Calculated properties

Na4MgIn(PO4)3 in R3c by HSE06 hybrid DFT => V/N 12 Å³/atom
trigonal ZrSn2O6 in P-31m, trigonal by r2SCAN meta-GGA => V/N 12 Å³/atom
cubic perovskite BaNbO3 by linear response in r2SCAN => electron-phonon interaction constant λ 0.20
cubic Mg3NiO4 in Pm-3m, cubic, start: r²SCAN by spin-polarised G0W0@r2SCAN => energy separation from the CBM up to the lowest empty d state in one-shot GW on r2SCAN 0.00 eV
cubic Ac3PbC in Pm-3m, cubic by r2SCAN meta-GGA => heat of formation -0.4 eV atom⁻¹
orthorhombic ScZr2N2(010) surface in Immm, orthorhombic by r2SCAN meta-GGA => work function φ 3.1 eV
RbZn4P3 in P4/mmm by AMSET without the carriers' screening of phonons (r2SCAN's bands fitted to HSE06's, with spin-orbit coupling) => Fröhlich scattering fraction for electrons in the impurity-free crystal at 900 K 89 %, n-type power factor anisotropy at 900 K (AMSET, best-axis peak over worst-axis value at the same doping) 71.5, AMSET-calculated best-axis power factor (PF) at 900 K, maximized over electron concentration 8.4 μW/(cm K²), AMSET n-type conductivity at 900 K for n = 10¹⁹ cm⁻³ 34 S/cm, AMSET-calculated mobility at 900 K for an electron concentration of 10¹⁹ cm⁻³ 21 cm² V⁻¹ s⁻¹
LuBiO3 in R3c by HSE06 hybrid DFT => V/N 16 Å³/atom
hexagonal CsPd2Sb in P6_3/mmc, hexagonal by r2SCAN+rVV10 => modulus of elasticity in shear 18 GPa, Young's modulus E 49 GPa
HfNb2O7 in Pa-3 by r2SCAN meta-GGA => ρ 4.07 g/cm^3, decomposition energy (negative if stable) 86 meV per atom, cohesive energy of the solid 6.99 eV atom⁻¹
tetragonal Sc4IrIn3 in P4/mmm, tetragonal by r2SCAN meta-GGA => theoretical band gap E_g 0.0 eV
monoclinic Na3InO3 in P2_1/c, monoclinic by HSE06 hybrid DFT => theoretical direct band gap 3.13 eV